First-principles data

compound	symmetry	functional	result
Ag2Si2Tb	I4/mmm, tetragonal	r²SCAN	EFG Vzz (Ag) -3.66 ×10²¹ V/m²; Ag quadrupolar asymmetry parameter ηQ 0.00; EFG Vzz (Si) 0.56 ×10²¹ V/m²; Si quadrupolar asymmetry parameter ηQ 0.00
GeLiPaS4	Imma, orthorhombic	r²SCAN	EFG Vzz (Ge) 2.06 ×10²¹ V/m²; Ge quadrupolar asymmetry parameter ηQ 0.57; absolute value of the nuclear quadrupole coupling constant of germanium 9.78 MHz; highest-frequency Ge NQR line 1.59 MHz
Ag2P2O7	C2/c	r²SCAN	EFG Vzz (P) 5.60 ×10²¹ V/m²; P quadrupolar asymmetry parameter ηQ 0.59
BiLa2S	R-3m, rhombohedral	r2SCAN+rVV10	EFG Vzz (La) 1.93 ×10²¹ V/m²; La quadrupolar asymmetry parameter ηQ 0.00; absolute value of the nuclear quadrupole coupling constant of lanthanum 9.61 MHz; highest-frequency La NQR line 2.06 MHz; EFG Vzz (Bi) 3.09 ×10²¹ V/m²; Bi quadrupolar asymmetry parameter ηQ 0.00
Cu2KLiSe2	P-3m1, trigonal	r²SCAN	EFG Vzz (K) -1.37 ×10²¹ V/m²; K quadrupolar asymmetry parameter ηQ 0.00; absolute value of the nuclear quadrupole coupling constant of potassium 2.00 MHz; highest-frequency K NQR line 1.00 MHz; EFG Vzz (Li) 0.018 ×10²¹ V/m²; Li quadrupolar asymmetry parameter ηQ 0.00
AlAu8Mg2	Immm, orthorhombic	r²SCAN	EFG Vzz (Mg) -1.34 ×10²¹ V/m²; Mg quadrupolar asymmetry parameter ηQ 0.13; absolute value of the nuclear quadrupole coupling constant of magnesium 6.45 MHz; highest-frequency Mg NQR line 1.93 MHz; EFG Vzz (Al) 3.01 ×10²¹ V/m²; Al quadrupolar asymmetry parameter ηQ 0.22
AsBiSn	C2/m, monoclinic	r2SCAN+rVV10	EFG Vzz (Sn) -1.15 ×10²¹ V/m²; Sn quadrupolar asymmetry parameter ηQ 0.60; EFG Vzz (Bi) -13.9 ×10²¹ V/m²; Bi quadrupolar asymmetry parameter ηQ 0.90; absolute value of the nuclear quadrupole coupling constant of bismuth 142 MHz; highest-frequency Bi NQR line 22.0 MHz
ScBr3	C2/m	r2SCAN+rVV10	EFG Vzz (Sc) -0.071 ×10²¹ V/m²; Sc quadrupolar asymmetry parameter ηQ 0.27; absolute value of the nuclear quadrupole coupling constant of scandium 0.377 MHz; highest-frequency Sc NQR line 0.080 MHz
Ba2CuPd2	Immm, orthorhombic	r²SCAN	EFG Vzz (Ba) 8.22 ×10²¹ V/m²; Ba quadrupolar asymmetry parameter ηQ 0.65; absolute value of the nuclear quadrupole coupling constant of barium 46.9 MHz; highest-frequency Ba NQR line 25.1 MHz; EFG Vzz (Pd) 12.8 ×10²¹ V/m²; Pd quadrupolar asymmetry parameter ηQ 0.68
BiMg3Sb	P21/m, monoclinic	r2SCAN+rVV10	EFG Vzz (Bi) 22.3 ×10²¹ V/m²; Bi quadrupolar asymmetry parameter ηQ 0.54; absolute value of the nuclear quadrupole coupling constant of bismuth 228 MHz; highest-frequency Bi NQR line 37.0 MHz; EFG Vzz (Sb) 4.06 ×10²¹ V/m²; Sb quadrupolar asymmetry parameter ηQ 0.73
BaAg4Sb3	P4/mmm	r2SCAN+rVV10	EFG Vzz (Ba) 0.06 ×10²¹ V/m²; Ba quadrupolar asymmetry parameter ηQ 0.00; absolute value of the nuclear quadrupole coupling constant of barium 0.367 MHz; highest-frequency Ba NQR line 0.183 MHz; EFG Vzz (Ag) 1.75 ×10²¹ V/m²; Ag quadrupolar asymmetry parameter ηQ 0.39
Al2Sc2Y	Cmcm, orthorhombic	r²SCAN	EFG Vzz (Y) 2.44 ×10²¹ V/m²; Y quadrupolar asymmetry parameter ηQ 0.15